Computed values

r²SCAN gives orthorhombic CuNiY₂ (Amm2) a number of electrons in occupied 4d states per Y atom of 2.2, an occupied Y 4d band centre relative to EF of -1.91 eV, a number of electrons in occupied 3d states per Ni atom of 8.9, an occupied Ni 3d band centre relative to EF of -1.75 eV, a number of electrons in occupied 3d states per Cu atom of 9.7 and an occupied Cu 3d band centre relative to EF of -3.49 eV.
r2SCAN+rVV10 gives monoclinic Ni₂TaTe₂Se (P2₁/m) an imaginary part of the interband dielectric function at 0.5 eV of 27, an imaginary part of the interband dielectric function at 0.75 eV of 13, an imaginary part of the interband dielectric function at 1 eV of 7.9, an imaginary part of the interband dielectric function at 1.25 eV of 7.8, an imaginary part of the interband dielectric function at 1.5 eV of 10 and an imaginary part of the interband dielectric function at 2 eV of 13.
r²SCAN gives orthorhombic AlAg₃Ba₄ (Pmm2) an energy width ΔE of the hyperbolic window of 0.00 eV and an average interband contribution to Im(ε) in the 800–2500 nm range of 28.
r2SCAN+U+rVV10 predicts that orthorhombic CrAg₃Cl₈ (C222) has a net spin moment of 0.1 μ_B/atom.
r2SCAN+U+rVV10 gives Ba2CrCl6 (P21/c) a valence-band effective DOS at room temperature of 6e+20 cm⁻³, an energy separation to the next valence band of the same spin of 0.00 eV and a ΔE to VB top of opposite spin of 2.27 eV.
r²SCAN gives orthorhombic Sc₄BS₃ (Cmmm) a DOS(EF) of 0.23 per eV per atom.
r²SCAN predicts that monoclinic Ti₂ScRbO₆ (C2/c) has an electron density-of-states effective mass of 3.1 m_0, an effective density of states for electrons at room temperature of 1.4e+20 cm⁻³, a spacing of the two lowest CBs of 0.50 eV, a hole effective mass mp* of 5.0 m_0, a mh* (DOS) of 6.6 m_0 and a valence-band effective DOS at room temperature of 4.3e+20 cm⁻³.
r²SCAN gives MgNiGa2 (Cmcm) an elastic constant C11 of 154 GPa, an elastic constant C12 of 53.1 GPa, an elastic constant C13 of 90.0 GPa, an elastic constant C22 of 157 GPa, an elastic constant C23 of 63.3 GPa and an elastic constant C33 of 132 GPa.
r²SCAN gives orthorhombic Pt₄Mg₄La₃ (Immm) a DOS at EF with SOC of 0.53 per eV per atom and a binding energy per atom relative to free atoms (SOC included) of 4.48 eV atom⁻¹.
r²SCAN gives tetragonal Ga₂CoMn (I4/mmm) a logarithmic volume derivative of the magnetic moment of 0.87 and a bulk modulus B of 128 GPa.
r2SCAN+rVV10 gives trigonal TcNaCsBr₆ (P3̄1c) a mh (∥ ab) of 9.9 m_0 and a c-axis hole effective mass of 12 m_0.
HSE gives monoclinic ordered Cd₀.₅Zn₀.₅O (Pc) a calculated smallest direct gap of 1.39 eV and a calculated SOC-corrected band gap of 1.38 eV.
r2SCAN+rVV10 gives monoclinic Rb₂Si₂S₅ (C2/c) a splitting of the top two valence bands of 0.00 eV.
r²SCAN gives tetragonal Ti₂Pu₂O₅S₂ (I4/mmm) a volume-specific absorption cross-section σ_abs/V of a small sphere in H₂O (400–700 nm) of 4.3 μm²/μm³ and a volume-specific absorption cross-section σ_abs/V of a small sphere in H₂O (700–1350 nm) of 7.4 μm²/μm³.
r2SCAN+U+rVV10 predicts that Cs2MnGeBr6 (Fm-3m) has a number of electrons in occupied 4p states per Ge atom of 1.6, a number of electrons in occupied 4p states per Br atom of 5.6 and a centre of gravity of the occupied Br 4p states with respect to the top of the valence band of -2.17 eV.
r2SCAN+rVV10 gives monoclinic SnSHI (C2/m) a calculated smallest direct gap including spin–orbit coupling (SOC) of 1.67 eV.